Simulation summary

1. InGaZnO$_4$ in the amorphous state, In atom (bonded to 6 O; 2.70 Å from the defect) at interstitial H (charge -1; as a hydroxyl; nearest metals Zn at 2.6 Å, Zn at 2.7 Å, In at 2.7 Å, In at 2.9 Å and Zn at 3.4 Å): HSE06 on r2SCAN geometries (remark: such values missed their lab check, which had only other elements; a learned potential made the glass; it may ionize in a larger cell; metals trap two of the electrons, and in HSE06 such forms are almost never as stable as charge +1) C_Q(¹¹⁵In) -279 MHz